{"formula": "CaPd2Ag4", "sg": "I4/mmm", "xc": "r²SCAN", "elastic stiffness constant C11 [GPa]": 128, "elastic stiffness constant C12 [GPa]": 101, "elastic stiffness constant C13 [GPa]": 67.0, "elastic stiffness constant C33 [GPa]": 170, "elastic stiffness constant C44 [GPa]": 25.3, "elastic stiffness constant C66 [GPa]": 51.5}
{"formula": "PdSO4", "sg": "P42/m", "xc": "r²SCAN", "elastic stiffness constant C16 [GPa]": 7.6}
{"formula": "LaCu2Ga", "sg": "R-3m, rhombohedral", "xc": "r²SCAN", "elastic stiffness constant C11 [GPa]": 148, "elastic stiffness constant C12 [GPa]": 57.8, "elastic stiffness constant C13 [GPa]": 53.7, "elastic stiffness constant C33 [GPa]": 105, "elastic stiffness constant C44 [GPa]": 15.1, "elastic stiffness constant C14 [GPa]": -3.1}
{"formula": "C8H9BrOS", "sg": "P-1", "xc": "r2SCAN+rVV10", "elastic stiffness constant C45 [GPa]": -1.9, "elastic stiffness constant C46 [GPa]": -1.0, "elastic stiffness constant C56 [GPa]": -1.9}
{"formula": "NbVO4", "sg": "C2/m", "xc": "r2SCAN+U", "elastic stiffness constant C46 [GPa]": -2.7}
{"formula": "Hf2MoCr3", "sg": "R-3m, rhombohedral", "xc": "r²SCAN", "elastic stiffness constant C11 [GPa]": 180, "elastic stiffness constant C12 [GPa]": 59.8, "elastic stiffness constant C13 [GPa]": 69.0, "elastic stiffness constant C33 [GPa]": 226, "elastic stiffness constant C44 [GPa]": 55.9, "elastic stiffness constant C14 [GPa]": 2.2}
{"formula": "Tl2PbCr2O8", "sg": "R-3m, rhombohedral", "xc": "r²SCAN", "elastic stiffness constant C11 [GPa]": 54.4, "elastic stiffness constant C12 [GPa]": 40.9, "elastic stiffness constant C13 [GPa]": 26.7, "elastic stiffness constant C33 [GPa]": 58.9, "elastic stiffness constant C44 [GPa]": 11.3, "elastic stiffness constant C14 [GPa]": 2.6}
{"formula": "Y3RuGa3Ge2", "sg": "P-62m, hexagonal", "xc": "r²SCAN", "elastic stiffness constant C11 [GPa]": 146, "elastic stiffness constant C12 [GPa]": 46.0, "elastic stiffness constant C13 [GPa]": 68.8, "elastic stiffness constant C33 [GPa]": 196, "elastic stiffness constant C44 [GPa]": 82.7}
{"formula": "Hg3Te2S", "sg": "Cmc21, orthorhombic", "xc": "r2SCAN+rVV10", "elastic stiffness constant C11 [GPa]": 66.4, "elastic stiffness constant C12 [GPa]": 41.1, "elastic stiffness constant C13 [GPa]": 34.3, "elastic stiffness constant C22 [GPa]": 62.8, "elastic stiffness constant C23 [GPa]": 34.3, "elastic stiffness constant C33 [GPa]": 80.5}
{"formula": "GeSi", "sg": "C2/m", "xc": "r²SCAN", "elastic stiffness constant C11 [GPa]": 138, "elastic stiffness constant C12 [GPa]": 44.3, "elastic stiffness constant C13 [GPa]": 52.5, "elastic stiffness constant C22 [GPa]": 169, "elastic stiffness constant C23 [GPa]": 25.4, "elastic stiffness constant C33 [GPa]": 168}
{"formula": "IrVO5", "sg": "C2/c, monoclinic", "xc": "r²SCAN", "elastic stiffness constant C44 [GPa]": 37.7, "elastic stiffness constant C55 [GPa]": 114, "elastic stiffness constant C66 [GPa]": 28.0, "elastic stiffness constant C15 [GPa]": 29.1, "elastic stiffness constant C25 [GPa]": 0.3, "elastic stiffness constant C35 [GPa]": -81.2}
{"formula": "VNiRuPt", "sg": "Pmmm, orthorhombic", "xc": "r²SCAN", "elastic stiffness constant C44 [GPa]": 182, "elastic stiffness constant C55 [GPa]": 169, "elastic stiffness constant C66 [GPa]": 181}